Formula & Space group & System & Functional & Remark & Result \\
\hline
Ti$_2$Pd$_5$ & C2/c & - & DFT (PBEsol) & - & D(E) averaged from about 0.4 eV below to about 0.4 eV above E$_F$ 0.724 states/eV per atom; G$_H$ 57.12 GPa; Young's modulus E in the Hill approximation 155.5 GPa; Poisson's ratio ν$_H$ in the Hill approximation 0.362; v$_L$ (polycrystal) 5.112 km s⁻¹; speed of sound (shear waves, polycrystal) 2.380 km s⁻¹ \\
BaSrBiF$_2$ & I4mm & (100)-oriented surface, 6.2 Å thick layer & DFT (PBEsol) & doubtful & D(E) averaged from about 0.2 eV below to about 0.2 eV above E$_F$ 0.480 states/eV per atom \\